Calculated properties

Crystal, Case, Theory, Isotropic ¹⁷O hyperfine coupling a [MHz], Axial ¹⁷O hyperfine coupling b (A∥ = a + 2b) [MHz], Quadrupole coupling eQVzz/h of ¹⁷O [MHz], Net spin on the atom (in its Voronoi cell) [electrons]
m-ZrO2, "C(O)-Si(Zr) pair, charge +3, spin 1/2, on the O site with 3 Zr at a mean 2.09 Å, about C1 symmetry, nucleus: O with 1 C at 1.33 Å and 2 Zr at 2.13 to 2.35 Å, 1.33 Å from the atom with the most spin", DD-PBE0 on HSE06 geometries, -16.2, -21.3, -7.26, 0.126